- amorphous SiO2 with 4.1 OH/nm², reaction O-H* + HfCp(NMe2)3 → O-Hf(C5H5)(NMe2)2* + HNMe2 (HfCp(NMe2)3 = (cyclopentadienyl)tris(dimethylamido)hafnium) at a full inhibitor layer of (dimethylamino)trimethylsilane (bound by SiMe3(NMe2) + H* → SiC3H9* + C2H7N; 2.8 per nm²), 1.45 nm² cell: rev-vdW-DF2//r²SCAN+rVV10 (remark: not checked against measurements; one patch of a glass that a learned potential made; the slab has a lower form) reaction energy (from the separated reactants to the separated products) 0.87 eV
- reaction Al(CH3CH(CH2)CH3)2(CH3)* → Al(CH3CH(CH2)CH3)2* + CH3* on Al-terminated γ-TiAl(110): rev-vdW-DF2 (remark: this method puts whole depositions too far uphill) reaction energy (each species adsorbed separately) -0.12 eV
- dissociation of adsorbed C2H5 to adsorbed C2H4 and H on Sc/Si-terminated ScSi(010) (unit cell with c < a < b): optB88-vdW//rev-vdW-DF2 (remark: not checked against measurements) reaction energy (each species adsorbed separately) 0.36 eV
- reaction Mo(N(CH3)2)2(NH2)* → Mo(HN(CH3)2)(N(CH3)2)(NH)* on Mo/N-terminated β-Mo2N(001): RPBE//rev-vdW-DF2 (remark: this method puts whole depositions too far uphill) reaction energy (each species adsorbed separately) 0.22 eV
- clean Si(001)-(2×1) under +3.0% biaxial strain, reaction 2 Sb (top layer) → Sb2(g) + a dimer vacancy (desorption of a group V dimer) at the two atoms of one dimer (bare Sb and bare Sb), 2.51 nm² cell: rev-vdW-DF2//r²SCAN+rVV10 (remark: not checked against measurements) reaction energy (to the separated products) 5.39 eV
- reaction Al(Me-amd)* → Al* + Me-amd* on Ir(111), Me-amd: N,N'-dimethylacetamidinate: RPBE//rev-vdW-DF2 (remark: this method puts whole depositions too far uphill) reaction energy (each species adsorbed separately) 1.28 eV
- SiI* → I* + Si* on Mo(110): rev-vdW-DF2 (remark: not checked against measurements) reaction energy (each species adsorbed separately) -1.29 eV
- surface reaction SiClN(C(CH3)(NCH(CH3)2))(CH(CH3)2)(ads) → iPr-amd(ads) + SiCl(ads) on NiSi2(111) with Si termination, iPr-amd: N,N'-diisopropylacetamidinate: rev-vdW-DF2 (remark: not checked against measurements) reaction energy (each species adsorbed separately) 0.07 eV
- clean Si(001)-2×1, reaction PH3(g) → PH2* + H* (dissociative adsorption) at facing atoms of two dimer rows (bare Si and bare Si), 2.36 nm² cell: HSE06-D3(BJ)//r²SCAN+rVV10 (remark: not checked against measurements; a state with two lone dangling bonds may have a lower, spin-polarized form) reaction energy (from the separated reactants to the product) -2.16 eV
- the reaction AlH(N(CH3)3)* → Al(N(CH3)3)* + H* on Al-terminated θ-CuAl2(001): r²SCAN+rVV10//rev-vdW-DF2 (remark: this method puts whole depositions too far uphill) reaction energy (each species adsorbed separately) 0.27 eV
- bond-breaking step that turns adsorbed HCHO into adsorbed HCO plus hydrogen adatom on Co/Si-terminated CoSi2(110): optB88-vdW//rev-vdW-DF2 (remark: not checked against measurements) reaction energy (each species adsorbed separately) 0.67 eV
- NCCN_ad → 2 CN_ad on Ru(10-15): rev-vdW-DF2 (remark: not checked against measurements) reaction energy (each species adsorbed separately) -1.91 eV